Computed values

ωB97M-V//r2SCAN+rVV10 with a CCSD(T) cluster correction gives the reaction SiH2Cl* + H* → SiH2* + HCl(g) (elimination from an adsorbed fragment; the group's Cl leaves with the other site's H, and its Si atom bonds to that site) at two bonded surface atoms (Si-SiH2Cl and Si-H) on H-terminated Si(110) except at the reaction site (surface supercell of 1.25 nm²) (remark: not checked against measurements; a lower path may exist) an activation energy of 3.24 eV and a reverse reaction barrier relative to the adsorbed product state of 0.81 eV.
HSE06-D3(BJ)//r2SCAN+rVV10 predicts that the reaction OH* + Si(nBu)(OH)3 → C4H11O3Si* + H2O (Si(nBu)(OH)3 = butyltrihydroxysilane) on amorphous SiO2 with 4.1×10¹⁴ OH/cm² (supercell area of 1.45 nm²) (remark: r2SCAN+rVV10 missed its lab check on barriers; one patch of a glass that a learned potential made; the adsorbed and transition states count from slightly different forms of the surface; the reference surface relaxed to a lower form; the slab has a lower form) has an activation barrier from the adsorbed state of 1.51 eV.